{"compound": "La₂PtAg", "space_group": "P4/mmm", "system": "on the lattice of Y2PtAg", "method": "HSE06", "density of states within about 0.2 eV of the Fermi energy [states/eV per atom]": 0.843, "average band velocity magnitude at EF [10⁵ m/s]": 5.338}
{"compound": "BaPdZn₂Ge", "space_group": "Imm2", "system": "at 2 GPa", "method": "HSE12s", "density of states within about 0.2 eV of the Fermi energy [states/eV per atom]": 0.259}
{"compound": "CuIn₄Sb₄S", "space_group": "R3m", "method": "BLYP", "density of states within about 0.2 eV of the Fermi energy [states/eV per atom]": 0.510}
{"compound": "Ba₂MgAu", "space_group": "P4/mmm", "method": "r2SCAN+SOC", "density of states within about 0.2 eV of the Fermi energy [states/eV per atom]": 0.931, "average band velocity magnitude at EF [10⁵ m/s]": 3.956}
{"compound": "Sr₄Ga₂Al", "space_group": "R3̄m", "method": "r2SCAN+SOC", "density of states within about 0.2 eV of the Fermi energy [states/eV per atom]": 0.744}
{"compound": "PtTe", "space_group": "R3̄m", "system": "-1.6% biaxial strain in the (0001) plane", "method": "LDA", "density of states within about 0.2 eV of the Fermi energy [states/eV per atom]": 0.462, "average band velocity magnitude at EF [10⁵ m/s]": 7.961}
{"compound": "HfNb2TaC4", "space_group": "Pmmm", "method": "r2SCAN+D3(BJ)-ATM", "density of states within about 0.2 eV of the Fermi energy [states/eV per atom]": 0.333}
{"compound": "V₄Nb", "space_group": "R3̄m", "system": "at 12 GPa", "method": "HSE06", "density of states within about 0.2 eV of the Fermi energy [states/eV per atom]": 1.145}